Calculated properties

At the rev-vdW-DF2 level, single W atom on freestanding pristine monolayer TaS2 in the 1H phase (saddle-point geometry for through-sheet diffusion) shows a distortion energy of the sheet of 5.97 eV.
At the PBEsol at r²SCAN's lattice level, a S–C defect pair (S_O–C_O) in m-hafnium oxide (q = -2, at one 4-coordinate O site and one 3-coordinate O site, point group C1) shows an average distance between the defect C atom and 4 neighboring Hf atoms of 2.122 Å.
At the PBE0-D3(BJ) level, the gas-phase reaction GaMe2(NEtMe) → GaMe2 + NEtMe shows a Ga-N internuclear distance to the outgoing ligand in the undissociated reactant of 1.825 Å, a Σ(Wiberg-Mayer bond orders) to the leaving ligand of 1.00, a relaxed stretching force constant of the bond being broken of 348 N/m, a QTAIM charge of the leaving ligand in the reactant of -0.55 e and a ΔE_elec for dissociation into unrelaxed fragments of 343 kJ/mol.
At the ωB97M-V//r²SCAN+rVV10 with a CCSD(T) cluster correction level, the reaction NH3(g) + H* → NH2* + H2(g) (exchange with a surface group; the two bonds swap partners) at a surface Si atom on H-terminated 4H-SiC(0001) (surface cell area 0.98 nm²) (remark: not checked against measurements) shows an adsorption energy before reaction (negative if bound) of -0.11 eV, an energy change on going from the separated reactants to the separated products of -0.52 eV, an energy change from separated reactants to products still adsorbed on the surface of -0.58 eV and an energy of desorption of the gaseous product of 0.05 eV.
At the r²SCAN+rVV10//rev-vdW-DF2 level, the reaction CH2C(C)C(C)CHCHC* → CH2C(C)CCHCHC* + C* on Ru(0001) (remark: not checked against measurements) shows an energy of reaction with all species adsorbed separately of 0.18 eV.
According to PBE0-D3(BJ)//ωB97X-D3(BJ), the gas-phase dissociative electron attachment e⁻ + TiCl(NMe2)2 → Ti(NMe2)2 + Cl⁻ (remark: not checked against measurements) has a thermodynamic threshold energy at 0 K of 1.54 eV.
According to ωB97M-V//ωB97X-D3(BJ), the gas-phase addition MoO2Br2 + SiH4 → MoO(SiH3)(OH)Br2 (remark: not checked against measurements) has a molar reaction enthalpy ΔrH at T = 298 K of 27.2 kJ/mol, a reaction free energy ΔG at 100 °C and 1 bar of 77.7 kJ/mol, a reaction free energy ΔG at 200 °C and 1 bar of 91.3 kJ/mol, a reaction free energy ΔG at 300 °C and 1 bar of 104.5 kJ/mol and a reaction free energy ΔG at 400 °C and 1 bar of 117.5 kJ/mol.
At the r²SCAN molecular dynamics level, the recoil ejection of SiF from the surface of H/Si(111) (initially one H atop each surface Si) with 7.8 × 10¹⁴ cm⁻² of the H replaced by F (individual trajectory after a 7.607 eV surface-normal kick toward the vacuum on SiF as a whole, linked to the slab by 3 Si–Si bonds, its Si located 1.61 Å below the uppermost atom, 1.15 nm² cell at 0 K) shows an attractive force drawing SiF back to the surface after 9.45 fs of 3.39 eV/Å, an attractive force drawing SiF back to the surface after 20.08 fs of 4.55 eV/Å, an attractive force drawing SiF back to the surface after 33.8 fs of 2.23 eV/Å, an attractive force drawing SiF back to the surface after 50.38 fs of 0.81 eV/Å, an attractive force drawing SiF back to the surface after 68.99 fs of 0.93 eV/Å and an attractive force drawing SiF back to the surface after 91.88 fs of 0.46 eV/Å.
At the RPBE//rev-vdW-DF2 level, cyclo[CH2CHCHCHCHCH] adsorbed on Rh(111) precovered with 7.9 CO per nm² (1.01 nm² surface supercell) (remark: the same calculation in rev-vdW-DF2 missed its lab check on clean surfaces) shows an E_form using CH4 gas and H2 gas as references of 8.30 eV and an adsorption energy penalty vs. the clean surface (positive = weaker binding) of 1.81 eV.
At the r²SCAN+rVV10 level, single Sn atom on free-standing ML 1H-WSe2 with an in-plane Se divacancy, both vacancies in the top face at adjacent sites (deposited from above, final relaxed position) (remark: this method missed its lab check) shows a vertical displacement from the sheet midplane, upward positive of 2.30 Å.
At the r²SCAN+rVV10 level, Mg-doped wurtzite ZnO with Mg on 66.7% of cation sites ((0001) film, 0% epitaxial strain, one Mg32Zn16O48 SQS supercell, single-domain state) (remark: not checked against measurements) shows an elastic modulus C11 of 206 GPa, an elastic modulus C12 of 115 GPa, an elastic modulus C13 of 104 GPa, an elastic modulus C33 of 164 GPa and an elastic modulus C44 of 51 GPa.
At the rev-vdW-DF2 on r²SCAN+rVV10 geometries level, the reaction Si-O + H2 → Si-H + H-O of one molecule with one Si-O bond in OSG network (SiCOH) of composition Si22C22O33H66 with as many CH3 groups as silicon atoms (single site chosen for low product energy, bond length: 1.63 Å, attacked Si coordination: 3 O + 1 C, leaving O coordination: 2 Si, bond angle at that O: 135°) (remark: barely checked against measurements; the glass is a bond-switching model; probably about 0.2 eV too low, to judge by coupled cluster on molecules) shows an energy of the activated complex relative to the free gas and the bare glass of 2.45 eV and an ETS − E(lowest state of the molecule beside the bond) of 2.09 eV.
According to ωB97M-V//ωB97X-D3(BJ), the gas-phase dissociative electron attachment e⁻ + CH2=C=CH2 → CH2C≡CH + H⁻ (parent molecule: allene) (remark: not checked against measurements) has a thermodynamic threshold energy at 0 K of 3.12 eV.
According to HISS, a three-Ga-backed N dangling-bond trap near Si3N4 on polar-face Al0.25Ga0.75N (0.9 Å into the Al0.25Ga0.75N from interface 2, the N face, (000-1), of Al0.25Ga0.75N against Si3N4, total charge 0, reaction: N-H + H′2 → N-H′ + HH′) (remark: one path at one site in one model; an end point may not be fully relaxed; more than one step, with one saddle converged; not checked against measurements) has an ETS − [E(neutral passivated site) + E(H2, gas)] of 1.76 eV.
At the RPBE level, O at an interstitial site in molybdenum disilicide in I4/mmm, tetragonal (remark: not checked against measurements) shows an E_f − E_f,min for O sites, Mo-rich limit bounded by zero native defect formation energy of 1.24 eV, an E_f − E_f,min for O sites, Si-rich limit bounded by zero native defect formation energy of 3.05 eV and a defect formation energy relative to the lowest-energy O site, with chemical potentials halfway between their extremes of 0.37 eV.
According to PBE0-D3(BJ)//ωB97X-D3(BJ), the reaction CHFI2(g) + e⁻ → CHFI⁻(g) + I(g) (remark: not checked against measurements) has a thermodynamic threshold energy at 0 K of 0.65 eV.
At the rev-vdW-DF2 level, a 4-atom Mo cluster on α-cristobalite SiO2(101) with 4.9 F per nm² (lowest form found, unreacted with the surface) (remark: the same calculation in r2SCAN+rVV10 missed its lab check; rests on an intact structure that is metastable against reacting with the surface; the program warned about an electronic state; a cluster reacted with the surface in this method; the flat form isn't level) shows an adatom detachment energy (one atom, final state an isolated adatom) of 4.94 eV.
At the harmonic transition-state theory on rev-vdW-DF2 level, *HCHO → *HCO + *H over W(110) (remark: this method missed its lab check on barriers) shows a log10 of the forward rate coefficient in s⁻¹ at 200 °C of 10.6, a log10 of the forward rate coefficient in s⁻¹ at 300 °C of 11.1, a log10 of the forward rate coefficient in s⁻¹ at 400 °C of 11.4, a log₁₀(k_−1/s⁻¹), reverse step, per site with θ = 1 for each reacting adsorbate, T = 300 °C of 5.0 and a log10 of the reaction probability per incident gas molecule at 300 °C of 0.0.
At the r²SCAN+rVV10//rev-vdW-DF2 level, the reaction HCl* → Cl* + H* on Si-terminated CoSi2(111) precovered with 2.0 Co(Cp) per nm² (1.49 nm² surface supercell) (remark: the same calculation in rev-vdW-DF2 missed its lab check on clean surfaces' barriers; the barrier may be too low, as DFT didn't follow the whole path; any barrier to entering the layer is left out) shows a transition-state energy referenced to the vapor-phase reactant of -0.63 eV.
According to r2SCAN meta-GGA, an In atom (bonded to 6 O at 2.07 to 2.54 Å) in amorphous In-Ga-Zn-O (In:Ga:Zn = 2:1:1) (pristine, quenched model 3) (remark: such values missed their lab check, which had only other elements; a learned potential made the glass) has a QCC C_Q for In-115 of -302 MHz and a ηQ of 0.69.
At the r2SCAN meta-GGA level, an O atom (bonded to 1 In, 1 Ga and 2 Zn at 1.90 to 2.61 Å) in amorphous In-Ga-Zn-O (In:Ga:Zn = 2:1:3) (pristine, quenched model 1) (remark: such values missed their lab check; a learned potential made the glass) shows a ¹⁷O quadrupole coupling C_Q (eQV_zz/h) of -1.76 MHz and a ηQ of 0.80.
At the ωB97M-V//ωB97X-D3(BJ) level, the gas-phase dissociation SnCl(OH)3⁻ → SnCl(OH)2⁻ + OH (remark: not checked against measurements) shows a dissociation energy D_0 of 1.84 eV.
At the r2SCAN meta-GGA level, F occupying the oxygen site in amorphous 4:1:1 In-Ga-Zn oxide (in place of an O atom that had two Ga neighbors at 1.85 and 1.87 Å and one In neighbor at 2.13 Å) (remark: a learned potential made the glass; not checked against measurements; one site in one model) shows a reaction energy for filling the oxygen vacancy with ½F2 (charge state 0 → +1, Fermi level at the CBM, negative if favorable) of -4.92 eV and a reaction energy for filling the oxygen vacancy with ½F2 (charge state +2 → +1, Fermi level at the CBM, negative if favorable) of -3.83 eV.
According to PBE0-D3(BJ)//ωB97X-D3(BJ), gaseous SiF3(OiPr) (name: trifluoro(isopropoxy)silane) (remark: not checked against measurements; the ion is at best metastable) has an anion vertical electron detachment energy (VEDE) of 2.01 eV.
According to r2SCAN meta-GGA, an O atom (bonded to 1 In, 1 Ga and 2 Zn; 3.90 Å from the defect) at interstitial H (charge -1; as a hydroxyl; nearest metals In at 2.5 Å, In at 2.5 Å, In at 2.7 Å, Zn at 2.8 Å and Zn at 2.8 Å) in amorphous InGaZnO4 (cooled at 3 K/ps) (remark: such values missed their lab check; a learned potential made the glass; it may ionize in a larger cell; metals trap two of the electrons, and in HSE06 such forms are almost never as stable as charge +1; includes a lasting rearrangement of the glass) has a ¹⁷O quadrupole coupling C_Q (eQV_zz/h) of 3.36 MHz and a ηQ of 0.56.
At the HSE06 on r²SCAN+rVV10 geometries level, ZrO2 (polar orthorhombic Pca2₁) doped with Zn on 3.12% of the cation sublattice and charge-balanced by vacancies on 1.56% of O sites (cell and ions relaxed to zero stress, single Zr31ZnO63 SQS cell) (remark: not checked against measurements) shows a computed energy band gap (counting any defect levels) of 5.04 eV.
At the rev-vdW-DF2 level, atomic I overlayer on the Al-Ni co-terminated (110) face of NiAl (0.94 nm² surface supercell) (remark: not checked against measurements) shows an E_f per adsorbate at 1.1 nm⁻² (average, referenced to I2(g)) of -1.62 eV, an E_f per adsorbate at 2.1 nm⁻² (average, referenced to I2(g)) of -1.64 eV, an E_f per adsorbate at 3.2 nm⁻² (average, referenced to I2(g)) of -1.64 eV, an E_f per adsorbate at 4.3 nm⁻² (average, referenced to I2(g)) of -1.66 eV, an E_f per adsorbate at 5.3 nm⁻² (average, referenced to I2(g)) of -1.57 eV and an E_f per adsorbate at 6.4 nm⁻² (average, referenced to I2(g)) of -1.54 eV.
At the ωB97X-D3(BJ) level, gaseous MnOF⁻ (sextet, anion of: fluorooxomanganese) shows a net Hirshfeld charge on the Mn atom of 0.16 e, a net Hirshfeld charge on the O atom of -0.70 e, a net Hirshfeld charge on the F atom of -0.46 e, a Hirshfeld spin population ρ_spin(Mn) of 4.71, a Hirshfeld spin population ρ_spin(O) of 0.20 and a Hirshfeld spin population ρ_spin(F) of 0.08.
According to rev-vdW-DF2//r²SCAN+rVV10, HfBr4 adsorbed on β-Si3N4(0001) with 6.0 F and 6.0 NH per nm² (coverage 0.67 per nm², intact) (remark: not checked against measurements) has an electronic adsorption energy ΔE_ads, exothermic negative of -0.46 eV.
According to PBEsol on r²SCAN geometries, Au substituting for Nb at the (112) coherent twin boundary in niobium in Im-3m, cubic (after a lateral shift from the ideal structure) (remark: not checked against measurements) has a ΔE_seg (site adjacent to the fault plane, nearest position, negative = segregation favored) of -0.016 eV.
According to r2SCAN meta-GGA, MgCuSn in F-43m, cubic (remark: not checked against measurements) has a total Fermi surface area, summed over both spins of 28.6 Å⁻², a Fermi velocity averaged over the Fermi surface of 11.1 ×10⁵ m/s and a g(EF), electronic density of states per atom at the Fermi level of 0.328 states/(eV atom).
At the transition-state theory on r²SCAN+rVV10 level, the reaction O-H* + HfCp2Cl2 → O-Hf(C5H5)Cl2* + CpH (with further changes of bonds; HfCp2Cl2 = dichlorobis(cyclopentadienyl)hafnium) on amorphous TiO2 film surface with an areal OH density of 4.1/nm² (1.46 nm² surface unit cell, gas-phase pressure of 10 Pa) (remark: this method missed its lab check on sticking probabilities; one patch of a glass that a learned potential made; other bonds change too; with estimated vibrations) shows a log10 of the net rate per site in s⁻¹ at 150 °C, ignoring competing reactions of 3.9, a log10 of the net rate per site in s⁻¹ at 250 °C, ignoring competing reactions of 3.5, a log10 of the net rate per site in s⁻¹ at 350 °C, ignoring competing reactions of 2.6 and a log10 of the net rate per site in s⁻¹ at 450 °C, ignoring competing reactions of 2.0.